| formula | case | theory | remark | Ru 3d5/2 chemical shift referenced to the substrate's own Ru 3d5/2 line [eV] |
|---|---|---|---|---|
| clean (110) surface of RuAl | surface Ru atom (bonded to H, 6 Al and 4 Ru; 0.1 Å above the adsorbate-free surface's top heavy atom) beside intact adsorbed SiMe4, adsorbed at a surface density of 1.00 × 10¹⁴ per cm² | PBEsol ΔSCF on r2SCAN+rVV10 geometries | its lab check passed, but had no case like this | -0.05 |